r2SCAN meta-GGA gives the recoil ejection of AlCl from the surface of (111) surface of aluminum, initially bare, with 3.6 chlorine atoms added per square nanometer (kick along the outward normal to the group fragment of 1 Al and 1 Cl as a whole, which has 2 Al-Al and 2 Al-Cl bonds to the surface and whose Al lies 1.65 Å below the highest atom, 0.83 nm² cell at 0 K) an average Al-Al bond length to the surface before the kick of 2.77 angstrom, a ⟨d(Al-Cl)⟩ to the surface before the kick of 2.28 angstrom, an Al-Cl interatomic distance within the group, before the kick of 2.12 angstrom, a net charge of the group from Bader analysis before the impulse of 0.72 e, a pre-recoil Bader charge QB of the Al that receives the kick of 1.52 e and an average Bader charge on the bonded Al neighbours prior to recoil of 0.07 e.